Simulation summary

crystal & symmetry & system & method & remark & result \\
\hline
HfZrO4 & P21 & Ge on Hf's site, an ordered alloy, with the pure elements as reservoirs & rev-vdW-DF2 with HSE06 band edges & not checked against measurements & defect formation enthalpy with the Fermi energy at midgap 6.75 eV; energetically most favorable charge state, Fermi level halfway between VBM and CBM 0.00 e \\
OH-terminated α-quartz SiO$_2$(0001) (9.7 geminal silanols/nm²) & - & etch step (*O)2SiF(OH) + H2O(g) → (*O)SiF(OH)2 + *OH (H2O breaking the Si-O back bond), A = 1.44 nm² per surface cell & RPBE//r2SCAN+rVV10 & not checked against measurements & initial-state adsorption energy E$_{ads}$ (negative values indicate binding) -0.21 eV; reaction energy relative to the separated reactants 0.49 eV; reaction energy relative to the separated reactants, at the most favorable site found 0.25 eV \\